bare Ru(0001), surface Ru atom (bonded to 9 Ru, and to Cl of the adsorbate; level with the adsorbate-free surface's top heavy atom; one of 5 alike) beside reacted SiMeCl3 (split into CH3Cl2Si (on Ru) and Cl (on Ru)), coverage 0.99 per nm² / RPBE ΔSCF on r²SCAN+rVV10 geometries (remark: its lab check passed, but had no case like this; other products may be lower) / Ru 3d5/2 core-electron binding energy (CEBE) from EF on a scale anchored to one measured line: 279.76 eV / binding energy offset of the ruthenium 3d5/2 photoemission peak from the substrate's own peak: -0.24 eV
w-AlN:(Hf,C) with Hf substituting 4.17% of cations and C substituting 4.17% of anions, no applied stress, one SQS realization with cell contents Al46Hf2C2N46 / r2SCAN / clamped static relative permittivity perpendicular to the c axis: 8.19 / static dielectric constant along c at fixed strain: 11.20
dissociative electron ionisation of an isolated SiClBr molecule giving neutral SiCl, Br⁺ and 2 outgoing electrons / ωB97M-V//ωB97X-D3(BJ) (remark: not checked against measurements) / thermodynamic energy threshold E_thr at 0 K: 15.46 eV
the reaction MoO2Br2* → MoOBr2* + O* on Mo(110) / optB88-vdW//rev-vdW-DF2 (remark: this method puts whole depositions too far uphill) / reaction energy E_rxn, non-interacting separate adsorbates: -0.09 eV